Computed values

Within r2SCAN, a lithium dopant on a gallium site in wurtzite GaN (P6_3mc) (charge-neutral, N↑ − N↓ = 2) is found to have a Li displacement from the ideal lattice site of 0.07 angstrom.